Simulation summary

1. Al3Sc (Pm-3m), L12 structure, in biaxial tension in (100), equal strains in the plane, free along its normal: RPBE mean in-plane true stress (at 0.8% biaxial strain) 1.53 GPa, mean in-plane true stress (at 2% biaxial strain) 3.58 GPa, mean in-plane true stress (at 4% biaxial strain) 6.34 GPa, mean in-plane true stress (at 6% biaxial strain) 8.36 GPa, mean in-plane true stress (at 8% biaxial strain) 9.65 GPa